Calculations on Ba3FeBi2O9 (barium iron bismuth oxide) (P-3m1) (+6.75% [11-20]/[1-100] shear strain) with r2SCAN yield an average nearest-neighbour interatomic distance of 2.226 Å, a shortest Fe nearest-neighbour distance of 1.945 Å and a longest Fe–neighbour distance in the first coordination sphere of 2.096 Å.
Calculations on silica (P21/c) (-1.5% isotropic strain within the (100) plane) with r2SCAN yield a longest O–neighbour distance in the first coordination sphere of 1.615 Å and a (100) out-of-plane strain of 0.306 %.
With PBEsol, we obtain for HfZrNiSi3 (hafnium zirconium nickel silicide) (Amm2) a lowest optical-branch frequency at the BZ center (negative for an imaginary mode) of 105.7 cm-1.
Calculations on W3PN2 (R32) with HSE06 yield a density of states within about 0.4 eV of the Fermi energy of 0.450 states/eV per atom.
With r²SCAN+D3(BJ)-ATM, we obtain for Zn3SbI3 (Pm) a static dielectric constant κ of 9.1.
With MACE-MPA-0 (machine-learned potential), we obtain for Al4InP3Se3 (Pmm2) an E_f of -0.65 eV atom⁻¹.
Calculations on TiMoCN (P-6) with BEEF-vdW yield an E_f of -0.45 eV atom⁻¹.
Calculations on hexagonal magnesium diboride (+4.5% [1-100]/[11-20] shear strain) with r²SCAN+rVV10 yield a density of states within about 0.2 eV of the Fermi energy of 0.214 states/eV per atom, a mean magnitude of the group velocity on the Fermi surface of 8.800 10⁵ m/s, an energy relative to the unstrained structure of 11.38 meV per atom and a stress in shear of 8.462 GPa.
Calculations on GdNbO4 (P2/c) with TASK yield a largest single-site spin moment (m_max) of 6.748 Bohr magnetons.
Calculations on Na3HCl2 (P-3m1) with GAM yield a hole effective mass m_h* harmonically averaged over directions of 2.304 m₀, a Voigt–Reuss–Hill shear modulus of 10.16 GPa, a Hill Young's modulus E_H of 26.38 GPa, an elastic stiffness c11 of 34.92 GPa and an elastic stiffness c12 of 18.29 GPa.
With PBEsol, we obtain for ordered Cs0.5Na0.5LiTe (P4mm) a mean atomic volume of 31.6 A^3/atom.
Calculations on HfTi2N2 (hafnium titanium nitride) (Immm) (at a pressure of 5 GPa) with HSE06 yield a density of states within about 0.2 eV of the Fermi energy of 0.280 states/eV per atom.
With r²SCAN+SOC, we obtain for MgZr2C (magnesium zirconium carbide) (R-3m) an E_f of -0.60 eV atom⁻¹.
Calculations on Ca3Cu2Zn2P4 (calcium copper zinc phosphide) (P-3m1) with r2SCAN yield a lowest optical-branch frequency at the BZ center (negative for an imaginary mode) of 62.51 cm-1.
With r2SCAN, we obtain for cubic boron nitride (+4.5% [110]/[001] shear strain) an energy relative to the unstrained structure of 17.35 meV per atom and a stress in shear of 20.93 GPa.
With vdW-DF3-opt2, we obtain for AlB2-type niobium diboride a density of states within about 0.2 eV of the Fermi energy of 0.347 states/eV per atom and a mean magnitude of the group velocity on the Fermi surface of 8.116 10⁵ m/s.